First-principles data

scalar-relativistic LDA run on pair of neutral I and W atoms in vacuum, lowest-energy state found, classical scattering from the repulsive branch, as a function of c.m. collision energy (remark: not checked against measurements) finished: diffusion cross-section Q⁽¹⁾ at E = 100 eV = 5.77 Å², diffusion cross-section Q⁽¹⁾ at E = 300 eV = 3.73 Å², diffusion cross-section Q⁽¹⁾ at E = 1000 eV = 2.13 Å², diffusion cross-section Q⁽¹⁾ at E = 3000 eV = 1.20 Å²
RPBE//r2SCAN+rVV10 run on Si0.5Ge0.5(100)-(2×1), with one F on each dimer atom, etch step F2(g) → F (on a further Si) + F (on its neighbour Si and a further Ge), with the surface's Si-Ge parted (the first reaction of F2 near the Si-Ge dimer bond of (*Ge)(*GeF)(*Si)SiF), at a site where one Si atom starts bonded to F at 1.59, Si at 2.36, Ge at 2.39, Ge at 2.47 Å, 1.22 nm² cell (remark: not checked against measurements; one random arrangement of the alloy) finished: adsorption energy before reaction (negative if bound) = 0.26 eV, reaction energy relative to the separated reactants = -4.69 eV
r2SCAN + harmonic transition-state theory run on additional H atom in a-Ti₃₅Al₁₅N₅₀, avg. over cells, w/o tunneling (remark: not checked against measurements; one hop may have a higher saddle; for H in metallic glasses such barriers are mostly above the measured ones; a learned potential made the glass; may be off by several orders of magnitude) finished: decadic logarithm of the 25 °C diffusion constant in m²/s = -40.6, decadic logarithm of the 100 °C diffusion constant in m²/s = -33.7, decadic logarithm of the 400 °C diffusion constant in m²/s = -21.5
PBE0-D3(BJ)//ωB97X-D3(BJ) run on gas-phase dissociation Ta(iPr)F4 → Ta(iPr)F3 + F (remark: not checked against measurements) finished: bond dissociation energy D_0 = 5.93 eV
ωB97M-V//r2SCAN+rVV10 run on hydroxylated monoclinic HfO₂(1̄11) with 2.3 terminal OH, 2.3 bridging OH and 2.3 H₂O per nm², etch step *Hf + *OH + HF(g) + H2O(g) → *Hf-F + H2O(g) + H2O(g) (HF turning OH into H2O, with H2O as the proton's relay), 1.31 nm² surface cell (remark: not checked against measurements; a better way to the gas may need less) finished: co-desorption energy of the two gaseous products = 1.85 eV
LAK on r2SCAN geometries run on amorphous InGaZnO₄ with a low mass density of 5.53 g cm⁻³, Zn atom (bonded to 4 O; 3.28 Å from the defect) at an O vacancy (charge 0; the missing O was bonded to 1 Ga and 2 Zn; nearest metals Zn at 1.7 Å, Ga at 1.9 Å, Zn at 2.5 Å, Zn at 3.3 Å and Ga at 3.8 Å) (remark: such values missed their lab check; a learned potential made the glass; it may ionize in a larger cell) finished: ⁶⁷Zn quadrupole coupling constant (C_Q) = 30.4 MHz
HISS run on N-decorated O vacancy near the interface of amorphous HfO₂ on amorphous InGa₃Zn₂O₈, distance from interface 1 into the amorphous InGa₃Zn₂O₈: 2.5 Å (remark: one site in one model; the glass itself may hold the carrier; includes a wider rearrangement of the stack; the same calculation in HSE06 missed its lab check) finished: defect level (0/-1) above EV of a-InGa₃Zn₂O₈ = 3.49 eV
harmonic transition-state theory on rev-vdW-DF2 run on the reaction SiI2OCH(CH2N(CH3)2)(CH3)* → dmap* + SiI2* on Ni/Si-terminated NiSi(111), dmap: 1-dimethylamino-2-propoxide (remark: this method missed its lab check on barriers) finished: log10 of the forward rate constant in s⁻¹ at 200 °C = 6.7, log10 of the forward rate constant in s⁻¹ at 300 °C = 7.7, log10 of the forward rate constant in s⁻¹ at 400 °C = 8.4
B2GP-PLYP-D3(BJ)//ωB97X-D3(BJ) run on gas-phase dissociative electron attachment e⁻ + 4-ClC6H4NH2 → C6H4Cl⁻ (SMILES Clc1cc[c]cc1) + NH2, parent molecule: 4-chloroaniline (remark: not checked against measurements) finished: thermodynamic energy threshold E_thr at 0 K = 3.04 eV
r2SCAN+rVV10 run on cation–anion co-doped tetragonal Hf₀.₅Zr₀.₅O₂ (P42/nmc) with Ta on 6.25% of cation sites and N on 3.12% of anion sites, zero pressure, one Hf₁₅Zr₁₅Ta₂O₆₂N₂ SQS finished: average effective coordination number of Ta = 4.6, mean Ta bond length = 1.953 Å, average effective coordination number of Hf = 6.4, mean Hf bond length = 2.129 Å, average effective coordination number of Zr = 6.7, mean Zr bond length = 2.156 Å
PBEsol run on polar orthorhombic (Pca2_1) Hf₀.₅Zr₀.₅O₂, Y on 3.12% of cation sites, Gd on 3.12% of cation sites, compensating O vacancies on 1.56% of O sites, fully relaxed (zero stress), one Hf₁₅Zr₁₅YGdO₆₃ SQS realization, single ferroelectric domain, Voigt axes 1 ∥ long lattice vector and 3 ∥ P counted from fluorite (remark: not checked against measurements) finished: elastic stiffness constant C44 = 81 GPa, elastic stiffness constant C55 = 77 GPa, elastic stiffness constant C66 = 112 GPa
HSE06 run on a Ga vacancy near the interface of amorphous Al2O3 on amorphous InGaZnO4, 0.4 Å into the amorphous InGaZnO4 from interface 1 (remark: one site in one model; the glass itself may hold the carrier; the defect moves or rebonds away from this site; includes a wider rearrangement of the stack; this method missed its lab check) finished: defect level (+3/+1) above EV of a-InGaZnO₄ = 0.66 eV